Computed values

Ta₂IrNi₈ (C2/m, No. 12); PET-OMat-S (machine-learned potential); bulk elastic modulus 218 GPa
Li₅HF₄ (R3̄m, No. 166), under biaxial strain of +4.5% in the (0001) plane; PBEsol; hole effective mass (harmonic mean over directions) 1.609 m_e; strain energy E_s 14.48 meV atom⁻¹; mean biaxial stress (tension positive) 5.929 GPa
V₄C₂InSn (P6̄m2, No. 187), keeping the V₄C₂SnGe lattice; PBEsol; bulk elastic modulus 204 GPa
TiMn2S6 (C2/m), at 4 GPa; rev-vdW-DF2; distance from Ti to its farthest first-shell neighbor 2.388 angstrom; volumetric change -8.587 %
SrCuMn₂F₈ (Cmmm, No. 65); r2SCAN (remark: doubtful); calculated E_g 0.29 eV
Co₂Ti₃Ge₄ (C2/m, No. 12); PBEsol; volume per atom 14.3 Å³/atom
wurtzite aluminum monophosphide (P6₃mc, No. 186), -2.25% equibiaxial strain in (0001), other strain components zero; HSE06; calculated lowest direct band-gap energy E_dir 3.592 eV [experiment: unstrained AlP (F-43m): smallest direct gap 3.6 eV (298 K, at zone centre)]
LuAgS₂ (I4₁md, No. 109), at p = 6 GPa; HSE06; calculated E_g 1.94 eV
HfZr₃STe₇ (P3m1, No. 156), under biaxial strain of -1.6% in the (0001) plane; HSE06+D3(BJ); calculated E_g 0.00 eV
Gd₄PtHg₂Ga (Pmmm, No. 47); HSE06; density of states N(E) averaged over approximately E_F ± 0.2 eV 0.551 states/eV per atom; spin polarization around the Fermi energy 24.23 %; max. atomic spin moment m_s 7.177 μB
CsCl-type cobalt monosilicide (Pm3̄m, No. 221); r2SCAN; volume per atom 10.5 Å³/atom
calcium nickel nitride (CaNiN) (P4/mmm, No. 123); LDA; density of states N(E) averaged over approximately E_F ± 0.2 eV 0.497 states/eV per atom; mean carrier speed at the Fermi energy 4.579 10⁵ m/s
C₁₈H₁₆N₄O₂ (P1̄, No. 2), at p = 4 GPa; optB86b-vdW; electron band mass 4.52 m_e
Lu2IrCrO8 (Cmmm); PBEsol; density of states N(E) averaged over approximately E_F ± 0.4 eV 0.457 states/eV per atom; spin polarization around the Fermi energy 21.46 %; max. atomic spin moment m_s 1.312 μB
Li2Ta2SeTe3 (P3m1), at 2 GPa; TASK (remark: doubtful); hole effective mass (harmonic mean over directions) 0.685 m_e
PbPd₆Bi (Cmmm, No. 65), chemically ordered, P4/mmm; MACE-MPA-0 (machine-learned potential); volume per atom 17.7 Å³/atom
BeMg6Te7 (R3); HSE06; heat of formation -0.94 eV per atom
VZnGa2 (I-4m2); PBEsol; volume per atom 14.1 Å³/atom
FeCo₄Sn (C2/m, No. 12); PBEsol; total magnetic moment per atom 1.25 μB per atom
AlAsSSe₃ (P1, No. 1); HISS+SOC (remark: doubtful); hole effective mass (harmonic mean over directions) 1.114 m_e
Cs₂FeBrF₆ (I4/mmm, No. 139), ferromagnetic (110) sheets with alternating magnetization; r2SCAN; max. atomic spin moment m_s 4.217 μB; E − E_FM (reference started ferromagnetic) 0.02 meV per Fe atom
KH₂PO₃Se (Cm, No. 8), +2.4% shear, axes [100] and [010]; mBJ (remark: doubtful); hole effective mass (harmonic mean over directions) 3.903 m_e
Ti₄CdC₃ (P6₃/mmc, No. 194); PET-OMAD-S (machine-learned potential); G_VRH 85.61 GPa; Hill-averaged Young's modulus 214.7 GPa; second-order elastic constant C11 307.0 GPa; second-order elastic constant C12 92.39 GPa; second-order elastic constant C13 71.11 GPa; second-order elastic constant C33 239.5 GPa
Ba₄SbTe₂Br (I4/mmm, No. 139); WC; volume per atom 41.3 Å³/atom